DFT results

DFT (PBEsol) predicts that tetragonal Ca$_6$MgCd$_3$Ga$_2$ in I4mm has a volume of 26.1 Å³/atom.
DFT (LDA) predicts that cubic Hg$_3$PbS$_4$ in P$\bar{4}$3m has a hole mass (harmonic mean over directions) of 1.311 m_e, a shear modulus (Hill average) of 5.17 GPa, a Young's modulus (Hill average) of 15.09 GPa, a highest zone-centre vibration of the computed cell of 288.4 cm⁻¹, a Poisson's ratio (Hill average) of 0.459 and a longitudinal speed of sound in a polycrystal of 3.083 km/s.
AM05 predicts that ZrWGe2Si2 in C2/m has a density of states within about 0.2 eV of the Fermi level of 0.299 states/eV per atom.
PET-MAD-S 1.6 (machine-learned potential) predicts that BaSI in Immm has a lowest optical phonon at the zone centre (negative if imaginary) of 43.01 cm⁻¹, a mean lattice thermal conductivity at 300 K of 1.901 W/(m K) and a mean lattice thermal conductivity at 300 K with a single isotope of each element of 1.903 W/(m K).
DFT (PBEsol) predicts that rutile ruthenium(IV) oxide (ε$_{biax}$ = +3% in the (110) plane, all other strains zero) has an electron-phonon coupling constant λ of 0.749 and an electrons' mean free path at 300 K of 4.101 nm.
DFT (PBEsol) gives hexagonal CoPt$_5$Cu$_6$ in P$\bar{6}$2m a density of 14.99 g/cm³, a mean distance to the nearest neighbour of 2.597 Å, a lattice constant a of 4.619 Å, a lattice constant c of 8.488 Å, a mean distance from Co to its 12 nearest neighbours of 2.621 Å and a mean distance from Pt to its 12 nearest neighbours of 2.649 Å.
r2SCAN+rVV10 gives orthorhombic Zn$_6$STe$_5$ in C222 a mean electron mass of 0.13 m_e.
DFT (r2SCAN) gives monoclinic TiSiC$_2$ in Cm a mean electron mass of 0.66 m_e.
PET-OMat-S (machine-learned potential) predicts that monoclinic Ta$_2$Ru$_2$PtCo$_3$ in C2/m has a shear modulus (Hill average) of 124.1 GPa, a Young's modulus (Hill average) of 317.2 GPa, a Poisson's ratio (Hill average) of 0.278, a longitudinal speed of sound in a polycrystal of 5.344 km/s, a transverse speed of sound in a polycrystal of 2.965 km/s and an elastic Debye temperature of 410.3 K.
DFT (r2SCAN) gives MgCd5S4Se2 in Cm (remark: without LO-TO splitting) a top optical phonon of 324 cm-1.
r2SCAN+D3(BJ) predicts that rhombohedral titanium dibromide in R3m has a lowest optical phonon at the zone centre (negative if imaginary) of 123.5 cm⁻¹.
MACE-MPA-0+D3(BJ) (machine-learned potential) gives orthorhombic SmYO$_2$Br$_2$ in Imma (+0.5% biaxial strain parallel to (001)) an energy relative to the unstrained cell of 0.439 meV/atom and a mean in-plane stress, positive in tension of 0.665 GPa.
HSE12 gives Cs2La2SSe3 in P3m1 (-0.75% biaxial strain in the (0001) plane) a computed smallest direct gap of 3.595 eV.
DFT (r2SCAN) gives orthorhombic GeSi$_3$C$_3$Sn in Amm2 a volume of 14.0 Å³/atom.
DFT (r2SCAN) gives Rb2NbMnF6 in Fm-3m (remark: doubtful) a hole mass (harmonic mean over directions) of 8.568 m_e.
DFT (PBEsol) gives orthorhombic scandium digermanide in Cmcm (+1.2% strain applied along the [001] axis) a lowest optical phonon at the zone centre (negative if imaginary) of 86.93 cm⁻¹.
DFT (LDA) gives L12-ordered Au$_3$Cu (+1% biaxial strain parallel to (110)) a computed band gap of 0.00 eV. When unstrained Au3Cu (ordered L1_2, Pm-3m) is measured, the band gap is 0 eV (metallic, no gap).
HISS predicts that monoclinic Ba$_2$CrSbO$_6$ in C2/m (at the lattice parameters of Sr$_2$CrSbO$_6$) has a net moment of 0.30 μB/atom.
PET-OMat-S (machine-learned potential) predicts that cubic MnCu$_4$In in F$\bar{4}$3m (+3% strain applied along the [110] axis) (remark: without LO-TO splitting) has a top optical phonon of 314 cm-1.
vdW-DF2 gives rhombohedral Al$_3$B$_2$Sb$_5$ in R3m (remark: doubtful: it includes the strain energy of another functional's geometry) an energy of formation of 0.16 eV/atom.
rSCAN predicts that cubic Hf$_3$TiN in Pm$\bar{3}$m has a volume of 17.3 Å³/atom.
TASK predicts that Na2CdSnO4 in I-4 (remark: doubtful) has a hole mass (harmonic mean over directions) of 1.851 m_e.
hybrid DFT (HSE06) predicts that monoclinic SnSiGe$_5$C in Pm has an energy of formation of 0.36 eV/atom.
r2SCAN+D3(BJ) gives wurtzite BeSe in P63mc a lowest optical phonon at the zone centre (negative if imaginary) of 100.8 cm⁻¹, a mean lattice thermal conductivity at 300 K of 90.26 W/(m K), a lattice thermal conductivity across the c axis at 300 K of 91.58 W/(m K), a lattice thermal conductivity along the c axis at 300 K of 87.62 W/(m K) and a mean lattice thermal conductivity at 300 K with a single isotope of each element of 216.4 W/(m K).
DFT (PBEsol) predicts that SrCa3Cu in Pm-3m has a Drude plasma energy (mean over directions) of 2.993 eV and a resistivity times mean free path, ρλ (mean over directions) of 26.06 10⁻¹⁶ Ω m².
LAK predicts that rhombohedral potassium peroxydicarbonate in R$\bar{3}$c (remark: doubtful: the average over energy may be far from the value at the Fermi level itself, and can even change the other way) has a density of states within about 0.2 eV of the Fermi level of 1.078 states/eV per atom.
GFN1-xTB (tight binding) predicts that orthorhombic PbGeSi$_6$ in Amm2 has a lowest optical phonon at the zone centre (negative if imaginary) of 24.77 cm⁻¹.
DFT (r2SCAN) predicts that rhombohedral La$_2$Co$_3$Ge in R$\bar{3}$m has a lowest optical phonon at the zone centre (negative if imaginary) of 47.97 cm⁻¹.
GW (G0W0 from r2SCAN) predicts that monoclinic iodyl fluoride in Cc (+1% biaxial strain parallel to (010)) has a computed smallest direct gap of 4.041 eV.
DFT (LDA) gives rhombohedral LaCu$_3$ in R$\bar{3}$m (at the lattice parameters of SrCu$_3$) a density of states within about 0.2 eV of the Fermi level of 0.667 states/eV per atom and a mean Fermi velocity of 4.263 10⁵ m/s.
GW (G0W0 from HSE06) predicts that trigonal Ga$_2$BP$_3$ in P3m1 (-1.2% strain applied along the [0001] axis) has a computed smallest direct gap of 1.937 eV.
DFT (r2SCAN) gives HfNi2Cu in I4/mmm a resistivity times mean free path, ρλ (in the basal plane) of 13.97 10⁻¹⁶ Ω m² and a resistivity times mean free path, ρλ (along c) of 10.95 10⁻¹⁶ Ω m².